Simulation summary

crystal, space group, functional, volume [Å³/atom]
RbYSTe, R3m, PET-MAD-S 1.6 (machine-learned potential), 32.0